Simulation summary

KH₂SI (Pmma, #51) by DFT (r2SCAN) => formation energy -0.82 eV atom⁻¹